amorphous In-Ga oxide (In:Ga = 1:2), O atom (bonded to 1 In and 2 Ga at 1.85 to 2.13 Å) (the highest in coupling of 3 such), defect-free, quenched sample 8 by r²SCAN with semicore states (remark: such values missed their lab check; a learned potential made the glass) -> NQCC C_Q for ¹⁷O 6.00 MHz
amorphous Ga-Zn oxide (Ga:Zn = 5:1), O atom (bonded to 3 Ga at 1.88 to 1.90 Å), defect-free, quenched sample 8 by LAK on r²SCAN geometries (remark: such values missed their lab check; a learned potential made the glass) -> NQCC C_Q for ¹⁷O 6.25 MHz
In-Zn-O in the amorphous phase (In:Zn at. ratio 1:2), O atom (bonded to 3 In and 1 Zn; 2.34 Å from the defect) at interstitial H (charge -1; as H on metal; nearest metals Zn at 1.7 Å, Zn at 2.0 Å, In at 2.0 Å, In at 2.8 Å and Zn at 3.3 Å) by LAK on r²SCAN geometries (remark: such values missed their lab check; a learned potential made the glass; it may ionize in a larger cell; usually not the lowest form at this charge) -> NQCC C_Q for ¹⁷O 2.21 MHz
In-Zn-O in the amorphous phase (In:Zn at. ratio 2:1), O atom (bonded to 2 In and 2 Zn; 3.49 Å from the defect) at an O vacancy (charge 0; the missing O was bonded to 1 In and 2 Zn; nearest metals Zn at 1.7 Å, In at 1.8 Å, Zn at 2.4 Å, In at 3.5 Å and In at 3.5 Å) by LAK on r²SCAN geometries (remark: such values missed their lab check; a learned potential made the glass; includes a lasting rearrangement of the glass) -> NQCC C_Q for ¹⁷O -1.62 MHz
In-Ga-Zn oxide (amorphous, 2:1:3 metal atomic ratio), O atom (bonded to 2 In, 1 Ga and 1 Zn at 1.82 to 2.63 Å), pristine structure from quench run 3 by r²SCAN with semicore states (remark: such values missed their lab check; a learned potential made the glass; the sign means little, as η is near 1) -> NQCC C_Q for ¹⁷O -3.24 MHz
amorphous In-Ga oxide (In:Ga = 3:1), O atom (bonded to 3 In and 1 Ga; to 2 In and 1 Ga without the defect; 3.90 Å from the defect) at an O vacancy (charge +2; the missing O was bonded to 3 In and 1 Ga; nearest metals In at 1.9 Å, In at 2.2 Å, Ga at 2.4 Å, In at 2.6 Å and In at 3.3 Å) by HSE06 on r²SCAN geometries (remark: such values missed their lab check; a learned potential made the glass) -> NQCC C_Q for ¹⁷O -2.94 MHz
amorphous In-Ga-Zn oxide (In:Ga:Zn = 1:4:1), O atom (bonded to 2 In, 1 Ga and 1 Zn; 3.10 Å from the defect) at interstitial H (charge -1; as a hydroxyl; nearest metals Ga at 2.3 Å, Ga at 2.5 Å, Ga at 2.5 Å, Ga at 2.9 Å and In at 3.3 Å) by r²SCAN (remark: such values missed their lab check; a learned potential made the glass; metals trap two of the electrons, and in HSE06 such forms are almost never as stable as charge +1; includes a lasting rearrangement of the glass) -> NQCC C_Q for ¹⁷O -3.11 MHz, η (EFG) 0.42
amorphous Ga2O3, O atom (bonded to 3 Ga; 2.83 Å from the defect) at an O vacancy holding one H (charge -1; as H on metal; the missing O was bonded to 3 Ga; nearest metals Ga at 1.4 Å, Ga at 1.7 Å, Ga at 2.1 Å, Ga at 3.1 Å and Ga at 3.5 Å) by r²SCAN (remark: such values missed their lab check; a learned potential made the glass; metals trap two of the electrons) -> NQCC C_Q for ¹⁷O 5.05 MHz, η (EFG) 0.46
amorphous Ga-Zn oxide (Ga:Zn = 1:1), O atom (bonded to 1 Ga and 3 Zn; 3.63 Å from the defect) at an O vacancy holding one H (charge -1; as H on metal; the missing O was bonded to 2 Ga and 2 Zn; nearest metals Ga at 1.1 Å, Ga at 1.7 Å, Zn at 2.3 Å, Zn at 2.4 Å and Zn at 3.5 Å) by HSE06 on r²SCAN geometries (remark: such values missed their lab check; a learned potential made the glass; metals trap two of the electrons; the sign means little, as η is near 1) -> NQCC C_Q for ¹⁷O -2.48 MHz
In-Ga-O in the amorphous phase (In:Ga at. ratio 1:5), O atom (bonded to 4 Ga at 1.94 to 2.15 Å), pristine structure from quench run 7 by LAK on r²SCAN geometries (remark: such values missed their lab check; a learned potential made the glass) -> NQCC C_Q for ¹⁷O -2.37 MHz
amorphous Ga-Zn oxide (Ga:Zn = 1:5), O atom (bonded to 1 Ga and 3 Zn at 1.88 to 2.15 Å), defect-free, quenched sample 7 by r²SCAN with semicore states (remark: such values missed their lab check; a learned potential made the glass) -> NQCC C_Q for ¹⁷O -2.02 MHz
In-Ga-Zn oxide (amorphous, 5:1:3 metal atomic ratio), O atom (bonded to 3 In and 1 Zn; 3.27 Å from the defect) at an O vacancy holding one H (charge -1; as H on metal; the missing O was bonded to 4 In; nearest metals In at 1.7 Å, In at 1.8 Å, In at 2.2 Å, In at 2.4 Å and Zn at 3.2 Å) by LAK on r²SCAN geometries (remark: such values missed their lab check; a learned potential made the glass; it may ionize in a larger cell; metals trap two of the electrons, and in HSE06 such forms are almost never as stable as charge +1) -> NQCC C_Q for ¹⁷O 1.67 MHz
In-Zn-O in the amorphous phase (In:Zn at. ratio 1:3), O atom (bonded to 4 Zn; 2.80 Å from the defect) at an O vacancy holding one H (charge -1; as H on metal; the missing O was bonded to 3 In and 1 Zn; nearest metals In at 1.6 Å, In at 2.0 Å, Zn at 2.3 Å, In at 2.7 Å and In at 3.6 Å) by LAK on r²SCAN geometries (remark: such values missed their lab check; a learned potential made the glass; it may ionize in a larger cell; metals trap two of the electrons, and in HSE06 such forms are almost never as stable as charge +1) -> NQCC C_Q for ¹⁷O 2.58 MHz
amorphous In-Ga-Zn oxide (In:Ga:Zn = 10:1:1), O atom (bonded to 2 In and 1 Ga; 3.03 Å from the defect) at an O vacancy with one H 3.6 Å away (charge -1; as H on metal; the missing O was bonded to 3 In and 1 Zn; the metals nearest to the vacant site are In at 1.7 Å, In at 2.0 Å, In at 2.3 Å, In at 3.5 Å and In at 3.9 Å) by LAK on r²SCAN geometries (remark: such values missed their lab check; a learned potential made the glass; it may ionize in a larger cell; metals trap two of the electrons, and in HSE06 such forms are almost never as stable as charge +1) -> NQCC C_Q for ¹⁷O 4.05 MHz
In-Ga-Zn oxide (amorphous, 2:1:2 metal atomic ratio), O atom (bonded to 2 In, 1 Ga and 1 Zn; 3.94 Å from the defect) at interstitial H (charge -1; as H on metal; nearest metals In at 1.8 Å, Zn at 1.9 Å, Ga at 2.7 Å, Zn at 2.8 Å and In at 3.6 Å) by LAK on r²SCAN geometries (remark: such values missed their lab check; a learned potential made the glass; usually not the lowest form at this charge; includes a lasting rearrangement of the glass) -> NQCC C_Q for ¹⁷O 2.40 MHz
amorphous In-Ga-Zn oxide (In:Ga:Zn = 1:2:1), O atom (bonded to 1 In and 2 Ga; 2.98 Å from the defect) at interstitial H (charge -1; as H on metal; nearest metals Ga at 1.7 Å, In at 2.1 Å, Zn at 3.5 Å, Ga at 3.6 Å and Ga at 3.8 Å) by HSE06 on r²SCAN geometries (remark: such values missed their lab check; a learned potential made the glass; usually not the lowest form at this charge; includes a lasting rearrangement of the glass) -> NQCC C_Q for ¹⁷O 6.18 MHz